near-interface V_O, monoclinic ZrO₂(001) on amorphous SiO₂, 6.2 Å into the amorphous SiO2 from interface 2, at a site bonded to 2 Si by HSE06 hybrid DFT (remark: one site in one model; a metastable level; includes a wider rearrangement of the stack; not converged with the cell's size; this method missed its lab check) => vertical level above valence band of monoclinic ZrO2 (charge +2 to +1) 5.39 eV, relaxation energy after the vertical transition (charge +2 to +1) 2.12 eV, vertical level above valence band of monoclinic ZrO2 (charge +1 to +2) 1.07 eV, relaxation energy after the vertical transition (charge +1 to +2) 2.20 eV, mass-weighted displacement ΔQ between the charge states (+2/+1) 3.1 amu^½ Å